{"compound": "diamond-cubic Ge", "space_group": "Fd-3m", "system": "N on Ge's site next to a vacancy of Ge, at the measured lattice, charge -2, spin 1/2, about Cs symmetry, nucleus: Ge with 3 Ge at 2.48 to 2.53 Å, with the most spin, mean of 2 alike", "method": "HSE06", "remark": "probably depends on the cell's size; sensitive to the k-mesh; the isotropic part lacks core polarization", "⁷³Ge A-tensor principal component with the smallest absolute value [MHz]": -185, "⁷³Ge principal hyperfine coupling constant of intermediate magnitude [MHz]": -187, "principal component of A(⁷³Ge) with the largest absolute value [MHz]": -206}
{"compound": "β-Si₃N₄", "system": "Ge dopant on a Si site neighboring a P dopant on a Si site, charge 0, spin 1/2, about C1 symmetry, nucleus: Ge with 4 N at 1.86 to 2.02 Å, part of the defect and with the most spin", "method": "HSE06", "remark": "this charge is never the stable one; the isotropic part lacks core polarization", "⁷³Ge A-tensor principal component with the smallest absolute value [MHz]": -664, "⁷³Ge principal hyperfine coupling constant of intermediate magnitude [MHz]": -667, "principal component of A(⁷³Ge) with the largest absolute value [MHz]": -701}
{"compound": "tetragonal GeO₂", "system": "Hg dopant on a Ge site, charge +1, spin 1/2, about D2h symmetry, nucleus: Ge with 6 O at 1.86 to 1.94 Å, 3.49 Å from the atom with the most spin, mean of 4 alike", "method": "HSE06", "remark": "the isotropic part lacks core polarization", "⁷³Ge A-tensor principal component with the smallest absolute value [MHz]": 0.44, "⁷³Ge principal hyperfine coupling constant of intermediate magnitude [MHz]": 0.61, "principal component of A(⁷³Ge) with the largest absolute value [MHz]": 0.62}
{"compound": "zincblende SiGe", "space_group": "F4̄3m", "system": "Ni dopant on a Si site, an ordered alloy, charge -2, spin 1, about C3v symmetry, nucleus: Ge with 1 Ni at 2.33 Å and 3 Si at 2.39 to 2.41 Å, 2.33 Å from the atom with the most spin, mean of 3 alike", "method": "HSE06", "remark": "the isotropic part lacks core polarization", "⁷³Ge A-tensor principal component with the smallest absolute value [MHz]": -30.9, "⁷³Ge principal hyperfine coupling constant of intermediate magnitude [MHz]": -31.1, "principal component of A(⁷³Ge) with the largest absolute value [MHz]": -34.8}